Calculated properties

crystal	space group	case	measured	method	remark	result
ScNbC2	R-3m	(11-20) surface, 6.4 Å film	-	GGA-PBEsol	doubtful	DOS within ~0.2 eV of E$_{F}$ 0.192 states/eV per atom
Cs$_{2}$H$_{4}$AsPO$_{8}$	Pm	-	-	r²SCAN	-	relative permittivity ε$_{r}$ (electronic contribution, averaged over directions) 2.412; mean long-wavelength refractive index 1.553
silicon phosphide	C2/m	2D form, 1 layer	-	rVV10	-	average nearest-neighbour interatomic distance 2.289 angstrom; vertical distance between the top and bottom atoms 4.718 angstrom; a 3.554 angstrom; lattice constant b 20.65 angstrom
(10-10)-oriented C14 Fe$_{2}$Ti surface	-	4.0 Å film	-	LDA	-	average nearest-neighbour interatomic distance 2.370 angstrom; height difference between the highest and lowest nuclei in the film 2.764 angstrom; shortest interatomic distance d$_{min}$ 2.176 angstrom
CdHgTe2	R3m	Sb substituting for Te (next to 3 Cd and 1 Hg), 1 in 14	-	rev-vdW-DF2	doubtful	total spin magnetic moment of the cell 0.002 μ_B; maximum atom-resolved spin moment 0.000 μ_B
CdZnSe2	P3m1	neutral Zn interstitial, 32-atom cell	-	GGA-PBEsol	-	maximum change in position of a host atom 0.206 angstrom
cubic tin telluride	-	-	shear modulus = 19.7 GPa (ultrasonic pulse echo), Young's modulus = 51.2 GPa (ultrasonic pulse echo), C11 = 109.3 GPa (298 K), C12 = 7.5 GPa (298 K), C44 = 11.72 GPa (298 K)	GGA-PBEsol	-	G$_{VRH}$ 31.80 GPa; E$_{VRH}$ 77.80 GPa; C11 139.0 GPa; C12 0.75 GPa; C44 17.77 GPa
HfSnS4	P3m1	-	-	PBEsol0	-	calculated largest gap near E$_{F}$ 2.515 eV; calculated HOMO-LUMO gap 2.515 eV